SevenNet-0 (machine-learned potential) predicts that tetragonal Ti₂TaVN₂ in P4mm has a mean atomic volume of 12.1 A^3/atom. MACE-MPA-0+D3(BJ) (machine-learned potential) predicts that the (110) surface plane of monoclinic Lu₂Ge₂O₇ in C2/m (slab thickness = 5.4 Å) has a surface energy σ of 1.31 J m⁻². HSE gives tetragonal La₂YSb₃O₈I₂ in I4mm a mean atomic volume of 18.4 A^3/atom. PBEsol+DMFT gives a neutral Ir vacancy (site 2 of 3) in La2VIr4Si3 in P-4m2 (30-atom cell) a largest local d moment surviving at long times in the paramagnet of 0.594 μB and an instantaneous d-shell moment (maximum over sites) of 1.884 μB. PET-MAD-S 1.6 (machine-learned potential) gives hexagonal IrRh₃Cu₃ in P6₃/m an incompressibility of 208 GPa. r2SCAN+SOC predicts that a neutral Sn monovacancy (site 2 of 6) in monoclinic ordered Sn₀.₃₇₅Ge₀.₄₃₇₅Si₀.₁₈₇₅ in Pm (32 atoms per supercell, pure elements as reference) (remark: doubtful: it includes the strain energy of another functional's geometry) has a defect formation enthalpy ΔHf of 1.97 eV. r2SCAN+rVV10 predicts that a substitutional Sb impurity at the Si site in tetragonal Cu₂MnSiSe₄ in I4̄2m (1 out of 4) has a substitution energy of 1.56 eV. GGA-PBEsol gives the (001) surface plane of monoclinic Y₄CoPd in C2/c (slab thickness = 7.6 Å) a surface energy σ of 1.08 J m⁻².